Computed values

We ran DFT (PBEsol) on tetragonal Ga2AsSb (space group P4/nmm, no. 129) and found that its shear modulus (Hill average) is 24.94 GPa, its Young's modulus (Hill average) is 64.69 GPa, its elastic constant C11 is 82.93 GPa, its elastic constant C12 is 45.51 GPa, its elastic constant C13 is 39.07 GPa and its elastic constant C33 is 68.22 GPa.
When orthorhombic Nb3AsP2 (space group Fdd2, no. 43) is calculated with DFT (PBEsol), the shear modulus (Hill average) is 110.5 GPa, the Young's modulus (Hill average) is 278.5 GPa, the Poisson's ratio (Hill average) is 0.261, the longitudinal speed of sound in a polycrystal is 6.904 km/s, the transverse speed of sound in a polycrystal is 3.929 km/s and the elastic Debye temperature is 515.2 K.
We ran DFT (PBEsol) on CdHg3Se3Te (space group R3m) and found that its shear modulus (Hill average) is 13.95 GPa, its Young's modulus (Hill average) is 38.17 GPa, its elastic constant C11 is 70.95 GPa, its elastic constant C12 is 38.23 GPa, its elastic constant C13 is 34.82 GPa and its elastic constant C33 is 76.74 GPa.
We ran MACE-MPA-0 (machine-learned potential) on monoclinic MgCu2SnTeSe3 (space group Cm, no. 8) and found that its shear modulus (Hill average) is 16.66 GPa, its Young's modulus (Hill average) is 44.76 GPa, its Poisson's ratio (Hill average) is 0.343, its longitudinal speed of sound in a polycrystal is 3.718 km/s, its transverse speed of sound in a polycrystal is 1.817 km/s and its elastic Debye temperature is 204.9 K.
We ran PET-OMAD-S (machine-learned potential) on tetragonal Ca2PtH4 (space group I4/mmm, no. 139) and found that its shear modulus (Hill average) is 36.33 GPa, its Young's modulus (Hill average) is 89.51 GPa, its elastic constant C11 is 111.5 GPa, its elastic constant C12 is 25.72 GPa, its elastic constant C13 is 28.57 GPa and its elastic constant C33 is 112.4 GPa.
We ran DFT (PBEsol) on monoclinic Mg2CdTeSe2 (space group Cc, no. 9) and found that its shear modulus (Hill average) is 13.96 GPa, its Young's modulus (Hill average) is 37.93 GPa, its highest zone-centre vibration of the computed cell is 286.1 cm⁻¹, its energy of mixing from Mg2CdTe3 and Mg2CdSe3 in the Cc structure is 13.19 meV/atom, its Poisson's ratio (Hill average) is 0.358 and its longitudinal speed of sound in a polycrystal is 3.846 km/s.
We ran DFT (PBEsol) on AgGaSeTe (space group I212121) and found that its shear modulus (Hill average) is 17.77 GPa, its Young's modulus (Hill average) is 47.96 GPa, its Poisson's ratio (Hill average) is 0.349, its longitudinal speed of sound in a polycrystal is 3.603 km/s and its transverse speed of sound in a polycrystal is 1.734 km/s.
We ran PET-OMat-S (machine-learned potential) on rhombohedral Al4NAs2P (space group R3m, no. 160) and found that its shear modulus (Hill average) is 31.66 GPa, its Young's modulus (Hill average) is 84.11 GPa, its elastic constant C11 is 114.3 GPa, its elastic constant C12 is 71.97 GPa, its elastic constant C13 is 45.80 GPa and its elastic constant C33 is 184.9 GPa.
When rhombohedral Hg2Zn5S5Te2 (space group R3m, no. 160) is calculated with PET-OMat-S (machine-learned potential), the shear modulus (Hill average) is 22.26 GPa, the Young's modulus (Hill average) is 58.49 GPa, the elastic constant C11 is 80.54 GPa, the elastic constant C12 is 39.23 GPa, the elastic constant C13 is 32.74 GPa and the elastic constant C33 is 102.3 GPa.
We ran DFT (PBEsol) on RbNaBe2P2 (space group P4mm) and found that its shear modulus (Hill average) is 18.22 GPa, its Young's modulus (Hill average) is 44.86 GPa, its elastic constant C11 is 105.5 GPa, its elastic constant C12 is 13.08 GPa and its elastic constant C13 is 11.79 GPa.
When orthorhombic TaVMn (space group Imma, no. 74) is calculated with PET-OMat-S (machine-learned potential), the shear modulus (Hill average) is 73.79 GPa, the Young's modulus (Hill average) is 198.2 GPa, the Poisson's ratio (Hill average) is 0.343, the longitudinal speed of sound in a polycrystal is 5.249 km/s, the transverse speed of sound in a polycrystal is 2.565 km/s and the elastic Debye temperature is 354.6 K.
We ran SevenNet-l3i5 (machine-learned potential) on monoclinic Ba2CaSnTe4 (space group P2/m, no. 10) and found that its shear modulus (Hill average) is 15.20 GPa, its Young's modulus (Hill average) is 39.09 GPa, its Poisson's ratio (Hill average) is 0.286, its longitudinal speed of sound in a polycrystal is 3.162 km/s, its transverse speed of sound in a polycrystal is 1.732 km/s and its elastic Debye temperature is 170.0 K.
When NaAgSe (space group F-43m) is calculated with PET-OMAD-S+D3(BJ) (machine-learned potential), the shear modulus (Hill average) is 19.18 GPa, the Young's modulus (Hill average) is 51.20 GPa, the elastic constant C11 is 72.87 GPa, the elastic constant C12 is 40.91 GPa, the elastic constant C44 is 21.67 GPa and the Poisson's ratio (Hill average) is 0.335.
When rhombohedral trititanium tetranitride (Ti3N4) (space group R-3m, no. 166) is calculated with BEEF-vdW, the shear modulus (Hill average) is 44.28 GPa, the Young's modulus (Hill average) is 124.0 GPa, the elastic constant C11 is 364.0 GPa, the elastic constant C12 is 181.0 GPa, the elastic constant C13 is 142.1 GPa and the elastic constant C33 is 249.6 GPa.
When monoclinic HgZn2Te3 (space group C2, no. 5) is calculated with Stillinger-Weber (force field) (remark: doubtful), the shear modulus (Hill average) is 14.74 GPa, the Young's modulus (Hill average) is 41.28 GPa, the Poisson's ratio (Hill average) is 0.401, the longitudinal speed of sound in a polycrystal is 3.563 km/s, the transverse speed of sound in a polycrystal is 1.452 km/s and the elastic Debye temperature is 160.6 K.
When tetragonal sodium tetrathiotantalate (Na3TaS4) (space group I-42m, no. 121) is calculated with HSE06 hybrid DFT, the shear modulus (Hill average) is 7.15 GPa, the Young's modulus (Hill average) is 19.49 GPa, the elastic constant C11 is 32.96 GPa, the elastic constant C12 is 19.01 GPa, the elastic constant C13 is 20.21 GPa and the elastic constant C33 is 29.97 GPa.